Computed values

With DFT-HSE06, we obtain for the Ni interstitial (Ni(i)) in rhombohedral NbLiO3 (R3c) (chemical potentials referenced to the elemental phases) (remark: a lower state may be missing; a hybrid suits this metal reservoir poorly; not checked against measurements) a formation energy with Fermi level at valence band top (charge 0) of 2.82 eV.

With DFT-r2SCAN, we obtain for an In atom (bonded to 4 O; to 5 O without the defect; 2.42 Å from the defect) at an O vacancy (charge 0; the missing O was bonded to 1 In, 2 Ga and 1 Zn; nearest metals Ga at 1.7 Å, Zn at 1.8 Å, In at 2.4 Å, Ga at 2.5 Å and Ga at 3.4 Å) in reduced-density amorphous InGaZnO4 (ρ = 5.53 g cm⁻³) (remark: such values missed their lab check, which had only other elements; a learned potential made the glass) a quadrupole coupling C_Q of ¹¹⁵In of -171 MHz and a field-gradient asymmetry η of 0.74.